First-principles data

At the HSE06 + spin-orbit coupling level, the Mg$_{0.5}$Zn$_{0.5}$Se/Hg$_{0.625}$Zn$_{0.125}$Cd$_{0.25}$S heterojunction, coherently strained to (001)-oriented GaAs shows a conduction band offset E$_c$(Hg0.625Zn0.125Cd0.25S) − E$_c$(Mg0.5Zn0.5Se) of -1.669 eV, a valence band offset E$_v$(Mg0.5Zn0.5Se) − E$_v$(Hg0.625Zn0.125Cd0.25S) of -0.239 eV, a computed energy gap of Mg0.5Zn0.5Se of 2.867 eV and a computed energy gap of Hg$_{0.625}$Zn$_{0.125}$Cd$_{0.25}$S of 0.959 eV.
According to r2SCAN+rVV10 with HSE06 band edges, GaP(100) covered by ThGe(100) (remark: this method failed a lab check: a barrier's change between two metals on one substrate) has a Schottky barrier to the conduction band of 1.21 eV and a Schottky barrier to the valence band of 1.01 eV.